compound  symmetry  functional  result
B2BaCaPd8  P6/mmm, hexagonal  r2SCAN  product of resistivity and electron mean free path along the least favourable axis 27.5 ×10⁻¹⁶ Ω m²
Br6Na2ScTl  R3, rhombohedral  r2SCAN+rVV10  ΔE_hull 39 meV per atom; E_coh per atom 3.43 eV per atom; mass per unit volume 4.17 g/cm3; formation energy per atom including spin-orbit coupling -1.642 eV per atom
Cs3WF7  P4/mbm  r2SCAN+U  effective valence band density of states (300 K) 1.7e+21 per cm³; spacing between the uppermost valence band and the next one of like spin 0.00 eV; splitting between the highest spin-up and highest spin-down valence states 1.54 eV
InGeWO6  P42nm  r2SCAN+U shifted to the HSE06 gap  n⊥c (λ = 589 nm) 2.32; real part of the refractive index for E ∥ c at 589 nm 2.44
La4Se8Sr3  C2/m, monoclinic  r2SCAN+rVV10  formation energy -2.29 eV per atom
Cl4MgNaRb  P2_1/m, monoclinic  r2SCAN+rVV10  density of states effective mass for electrons 0.43 m_0; CB effective density of states at 300 K 7e+18 per cm³; energy of the next conduction band above the lowest one 1.65 eV; hole effective mass mh* 2.1 m_0; hole density-of-states effective mass 6.8 m_0; effective valence band density of states (300 K) 4.4e+20 per cm³
F2OSn2  C2/m, monoclinic  r2SCAN+rVV10  linear pressure coefficient of Eg -179 meV/GPa; computed ∂Eg/∂(ln V) 4.33 eV; computed hydrostatic deformation potential of the lowest direct gap (dE/d ln V) 4.06 eV; modulus of hydrostatic compression 24.2 GPa
Al3Rh2Y2  C2/m, monoclinic  r2SCAN  ε2 at 3 eV excluding the intraband (Drude) term 11; ε2 at 5 eV excluding the intraband (Drude) term 6.6
Al2Au10La  Fmmm, orthorhombic  r2SCAN  Drude plasma frequency 4.52 eV; vF,rms 6.41 ×10⁵ m/s; product of resistivity and mean free path 16.9 ×10⁻¹⁶ Ω m²; plasma frequency along the direction where it is lowest 3.85 eV; maximum plasma energy ħω_p 4.84 eV; best-axis ρλ 15.3 ×10⁻¹⁶ Ω m²
Ti2Ta4C3Sb3  C2/c  r2SCAN  density of states at the Fermi level with spin-orbit coupling 0.27 per eV per atom
K2Sc2Te6U  C2/m, monoclinic  r2SCAN+rVV10  principal EFG component Vzz at the K site -1.05 ×10²¹ V/m²; EFG asymmetry (K) 0.16; K quadrupolar coupling constant CQ (absolute value) 1.53 MHz; position of the highest-frequency peak in the potassium NQR spectrum 0.769 MHz; principal EFG component Vzz at the Sc site -0.35 ×10²¹ V/m²; EFG asymmetry (Sc) 0.03
C9H10ClN3O5Ru  P-1  HSE06  computed direct gap Eg^dir 3.59 eV; computed energy gap including spin-orbit interaction 3.57 eV
MnO4Sb  Pbcn, orthorhombic  HSE06  largest magnitude of the magnetisation integrated over one Mn-centred atomic sphere 3.37 μ_B
Cs3Sc2CrSe6  C2/m  r2SCAN+rVV10  number of electrons in occupied 5p states per Cs atom 5.9; normalized first moment of the occupied Cs 5p projected density of states about the VBM -8.99 eV; number of electrons in occupied 3d states per Sc atom 1.6; number of electrons in occupied 3d states per Cr atom 4.6; normalized first moment of the occupied Cr 3d projected density of states about the VBM -1.85 eV; number of electrons in occupied 4p states per Se atom 4.9
CuPd3Si2Sr2  P3m1, trigonal  r2SCAN  volume 20.8 Å³ per atom
cubic O3SrTc  -  r2SCAN  compression modulus 191 GPa
Br6Cu2K2Pb  C2/m, monoclinic  r2SCAN+rVV10  principal EFG component Vzz at the Cu site 9.55 ×10²¹ V/m²; EFG asymmetry (Cu) 0.04; Cu quadrupolar coupling constant CQ (absolute value) 50.8 MHz; position of the highest-frequency peak in the copper NQR spectrum 25.4 MHz
Na2IrH7  C2/c  r2SCAN with spin–orbit coupling  valence-band spin splitting 0.00 meV; spin-splitting parameter α of the valence band 0.00 eV Å; SOC-induced conduction-band spin splitting 0.00 meV; spin-splitting parameter α of the conduction band 0.00 eV Å
MnCu2Zn6  C2/m  r2SCAN  stiffness coefficient c11 123 GPa; stiffness coefficient c12 97.7 GPa; stiffness coefficient c13 98.0 GPa; stiffness coefficient c22 141 GPa; stiffness coefficient c23 93.8 GPa; stiffness coefficient c33 134 GPa
CuMn4NiSe8  F-43m, cubic  r2SCAN  shear elastic modulus 24.3 GPa; Young's modulus (Y) 65.2 GPa; Poisson's ratio ν 0.34; mass per unit volume 5.71 g/cm3; modulus of hydrostatic compression 69.1 GPa; universal anisotropy factor AU 0.51
Ag2HgI2S  Cmc2_1, orthorhombic  r2SCAN+rVV10  number of electrons in occupied 4d states per Ag atom 9.9; normalized first moment of the occupied Ag 4d projected density of states about the VBM -2.83 eV; number of electrons in occupied 5d states per Hg atom 9.9; normalized first moment of the occupied Hg 5d projected density of states about the VBM -6.78 eV; number of electrons in occupied 3p states per S atom 4.8; normalized first moment of the occupied S 3p projected density of states about the VBM -3.20 eV
CaHfO8P2  C2/m, monoclinic  HSE06  computed direct gap Eg^dir 6.22 eV; computed energy gap including spin-orbit interaction 6.21 eV; computed min. direct gap (incl. SOC) 6.21 eV
F4Rn  P2_1/c, monoclinic  r2SCAN+rVV10  volume 16.1 Å³ per atom
BiCs4La3S8  R-3m, rhombohedral  r2SCAN+rVV10 shifted to the HSE06 gap  direct optical absorption onset E_onset at 1 μm⁻¹ 3.63 eV; computed blueshift of the absorption onset from the bandgap 0.53 eV; direct optical absorption onset E_onset at 10 μm⁻¹ 3.85 eV; α_dir(589 nm) 0.00 per μm; ideal solar cell efficiency for a 0.5 μm thick absorber with direct absorption only 0.8 %